Calculated properties

The reaction Ge-Ge + CH3OH → Ge-OCH3 + H-Ge of one molecule with one Ge-Ge bond in a-GeSe (attack at Ge bearing 1 Se and 3 Ge, leaving Ge bearing 3 Se and 1 Ge at 110°, 110° and 127° to the reacting bond, one 2.55 Å bond chosen for low transition-state energy) was studied in PBE0-D3(BJ) on r2SCAN+rVV10 geometries (remark: barely checked against measurements; a learned potential made the glass; other bonds change too; probably about 0.2 eV too low, to judge by coupled cluster on molecules; the highest of 2 saddles; a higher saddle may lie on the way), where its barrier height ΔE‡ relative to the infinitely separated molecule and glass equals 1.17 eV and its activation energy relative to the molecule's lowest-energy state next to the bond equals 0.58 eV.
The reaction Si-C + H2S → Si-SH + H-C of one molecule with one Si-C bond in amorphous SiOCN with 11 at.% H (Si40O40N18C10H14 model) (for one 1.98 Å Si–C bond giving a low transition state and a low product, where the attacked Si has 2 O, 1 N and 1 C nearest neighbours and the leaving C has 2 H and 2 Si at 97°, 109° and 140° to the bond) was studied in r2SCAN+rVV10 (remark: barely checked against measurements; the glass is a bond-switching model; probably about 0.2 eV too low, to judge by coupled cluster on molecules; includes a lasting rearrangement of the glass), where its barrier height ΔE‡ relative to the infinitely separated molecule and glass equals 1.19 eV.
Within r2SCAN+rVV10, the reaction Ge-Se + HCl → Ge-Cl + H-Se of one molecule with one Ge-Se bond in amorphous GeSe2 (at one 2.44 Å bond picked for a low transition state, with the attacked Ge bonded to 2 Se, and the leaving Se to 2 Ge at an angle of 94° to the bond) (remark: barely checked against measurements; a learned potential made the glass; probably about 0.2 eV too low, to judge by coupled cluster on molecules; the attacked bond doesn't fully break) is found to have a barrier height ΔE‡ relative to the infinitely separated molecule and glass of 0.36 eV and an activation energy relative to the molecule's lowest-energy state next to the bond of 0.51 eV.
Within PBE0-D3(BJ) on r2SCAN+rVV10 geometries, the reaction Si-N + CH3OH → Si-OCH3 + H-N of one molecule with one Si-N bond in amorphous SiBCN with 8 at.% H (Si28B24N54C8H10 model) (attack at the Si of one SiN4 unit, 1.78 Å bond taken as typical, leaving N shared by 3 Si at 111° and 122° to this bond) (remark: barely checked against measurements; the glass is a bond-switching model; other bonds change too; this glass's gap and easiest reactions may be those of defects; probably about 0.2 eV too low, to judge by coupled cluster on molecules) is found to have a barrier height ΔE‡ relative to the infinitely separated molecule and glass of 2.12 eV and an activation energy relative to the molecule's lowest-energy state next to the bond of 0.93 eV.
The reaction Si-O + H2S → Si-SH + H-O of one molecule with one Si-O bond in a-HfSiO4 (attack on Si with 4 O ligands, at one bond of length 1.63 Å selected for a low TS, leaving O attached to 1 Si and 1 Hf at 121° relative to the bond) was studied in r2SCAN on r2SCAN+rVV10 geometries (remark: barely checked against measurements; a learned potential made the glass; other bonds change too; probably about 0.2 eV too low, to judge by coupled cluster on molecules; the search is unsure in glasses with a metal; the highest of 2 saddles), where its barrier height ΔE‡ relative to the infinitely separated molecule and glass equals 1.37 eV.
The reaction Si-O + HBr → Si-Br + H-O of one molecule with one Si-O bond in borophosphosilicate glass with three B and two P to 14 Si (modelled as Si28B6P4O75) (mean over 3 typical bonds) was studied in PBE0-D3(BJ) on r2SCAN+rVV10 geometries (remark: barely checked against measurements; the glass is a bond-switching model; probably about 0.2 eV too low, to judge by coupled cluster on molecules; at some sites the attacked bond doesn't fully break), where its barrier height ΔE‡ relative to the infinitely separated molecule and glass equals 1.72 eV and its activation energy relative to the molecule's lowest-energy state next to the bond equals 2.05 eV.
Within HSE06-D3(BJ)//r2SCAN+rVV10 with a ωB97M-V cluster correction, the etch step (*N)2(*NH)Si(OH) + HCl(g) → (*N)2(*NH)SiCl + H2O(g) (HCl replacing OH) on (0001) surface of β-Si3N4 terminated by NH2 (6.0 nm⁻²) and NH (6.0 nm⁻²) (in-plane cell area of 1.50 nm²) (remark: r2SCAN+rVV10 missed its lab check on barriers; a higher saddle may lie on the way) is found to have an E(TS) − E(separated reactants) of 1.50 eV and an E_a,rev (from adsorbed products) of 1.65 eV.
The reaction Si-O + CH3OH → Si-OCH3 + H-O of one molecule with one Si-O bond in organosilicate glass (SiCOH) with 25% of the bridging O atoms replaced by CH2 (Si32C16O48H32 supercell) (one bond chosen as representative, 1.62 Å long, coordination 3 O + 1 C at the attacked Si and 2 Si at the leaving O, angle at that O 143°) was studied in rev-vdW-DF2 on r2SCAN+rVV10 geometries (remark: barely checked against measurements; the glass is a bond-switching model; probably about 0.2 eV too low, to judge by coupled cluster on molecules; a higher saddle may lie on the way), where its barrier height ΔE‡ relative to the infinitely separated molecule and glass equals 1.67 eV and its activation energy relative to the molecule's lowest-energy state next to the bond equals 2.23 eV.
Within rev-vdW-DF2//r2SCAN+rVV10, the etch step (*Si)2(*SiBr)SiBr + Cl(g) → (*Si)2SiBrCl + *SiBr• (Cl• breaking the Si-Si dimer bond) on Si(100)-(2×1), with one Br on each dimer atom (1.18 nm² cell) (remark: r2SCAN+rVV10 missed its lab check on barriers; a barrierless path may exist; semilocal DFT tends to lower or remove radicals' barriers; without the halogen atom's spin-orbit coupling) is found to have an energy of the transition state relative to the isolated reactants of -0.30 eV.
Within HSE06-D3(BJ)//r2SCAN+rVV10 with a CCSD(T) cluster correction, the etch step (*O)SiF3 + HCl(g) + NH3(g) → *OH + NH3(g) + SiClF3(g) (HCl breaking the last Si-O back bond, with NH3 as the proton's relay; once the site has reacted with 2 HF) on amorphous SiO2 with a surface OH density of 4.1 nm⁻² (at the silicon atom originally bound to fluorine at 1.56, 1.57 and 1.57 Å and to oxygen at 1.60 Å, with the 1.60 Å bond being cleaved, 1.45 nm² slab model) (remark: r2SCAN+rVV10 missed its lab check on barriers; a barrierless path may exist; a higher saddle may lie on the way; one patch of a glass that a learned potential made; one site of one small amorphous model; the saddle covers only a later part of the step; the surface is metastable, as it has a lower form) is found to have an E(TS) − E(separated reactants) of -0.20 eV.
The etch step (*Ge)2(*GeH)Ge(OH) + HBr(g) → (*Ge)2(*GeH)GeBr + H2O(g) (HBr replacing OH) on Ge(100)-(2×1) fully covered by OH–Ge–Ge–H dimers, all oriented the same way within the row (at the Ge initially bonded to O at 1.80 Å and to Ge at 2.44, 2.45 and 2.52 Å, breaking its 1.80 Å bond, 1.28 nm² cell) was studied in rev-vdW-DF2//r2SCAN+rVV10 (remark: r2SCAN+rVV10 missed its lab check on barriers; a higher saddle may lie on the way; the saddle covers only a later part of the step), where its E(TS) − E(separated reactants) equals -0.87 eV and its overall E_a (max. rise from any state to a later one, incl. desorption) equals 0.57 eV.
Within rev-vdW-DF2 on r2SCAN+rVV10 geometries, the reaction As-As + HCl → As-Cl + H-As of one molecule with one As-As bond in a-As2Se3 (lowest identified by screening such bonds) (remark: barely checked against measurements; a learned potential made the glass; probably about 0.2 eV too low, to judge by coupled cluster on molecules; a higher saddle may lie on the way) is found to have a barrier height ΔE‡ relative to the infinitely separated molecule and glass of 0.40 eV.
The reaction Si-CH3 + CH3OH → Si-OCH3 + CH4 of one molecule with one Si-CH3 bond in organosilicate glass (SiCOH) with CH3/Si = 1/3 (Si30C10O55H30 model) (one bond chosen as typical, d = 1.83 Å, attacked Si: O 1.61/1.62/1.64 Å, C 1.83 Å, leaving C: 3 H + 1 Si, at 110/111/112° to the bond) was studied in r2SCAN on r2SCAN+rVV10 geometries (remark: barely checked against measurements; the glass is a bond-switching model; probably about 0.2 eV too low, to judge by coupled cluster on molecules), where its barrier height ΔE‡ relative to the infinitely separated molecule and glass equals 1.83 eV and its activation energy relative to the molecule's lowest-energy state next to the bond equals 1.71 eV.
Within rev-vdW-DF2 on r2SCAN+rVV10 geometries, the reaction Si-O + H2S → Si-SH + H-O of one molecule with one Si-O bond in a-Si2N2O (single site chosen for a low-energy TS and product: bond length 1.63 Å, Si under attack bound to 3 O and 1 N, departing O bound to 2 Si with a bond angle of 120°) (remark: barely checked against measurements; a learned potential made the glass; probably about 0.2 eV too low, to judge by coupled cluster on molecules; the attacked bond doesn't fully break) is found to have a barrier height ΔE‡ relative to the infinitely separated molecule and glass of 0.61 eV and an activation energy relative to the molecule's lowest-energy state next to the bond of 0.56 eV.
The reaction Si-O + NH3 → Si-NH2 + H-O of one molecule with one Si-O bond in amorphous La2Si2O7 (at one 1.63 Å bond picked for a low transition state, with the attacked Si bonded to 4 O, and the leaving O to 1 Si and 2 La at angles of 100° and 130° to the bond) was studied in rev-vdW-DF2 on r2SCAN+rVV10 geometries (remark: barely checked against measurements; a learned potential made the glass; other bonds change too; probably about 0.2 eV too low, to judge by coupled cluster on molecules; the search is unsure in glasses with a metal; the highest of 3 saddles; includes a lasting rearrangement of the glass), where its barrier height ΔE‡ relative to the infinitely separated molecule and glass equals 0.50 eV.
The reaction Si-O + H2 → Si-H + H-O of one molecule with one Si-O bond in a-Hf2Si2O5N2 (one 1.61 Å Si–O bond chosen for a low transition state, attacked Si bonded to 3 O and 1 N, leaving O bonded to 1 Si and 1 Hf at 97° to the bond) was studied in rev-vdW-DF2 on r2SCAN+rVV10 geometries (remark: barely checked against measurements; a learned potential made the glass; other bonds change too; probably about 0.2 eV too low, to judge by coupled cluster on molecules; the search is unsure in glasses with a metal; the attacked bond doesn't fully break; a higher saddle may lie on the way), where its barrier height ΔE‡ relative to the infinitely separated molecule and glass equals 1.17 eV.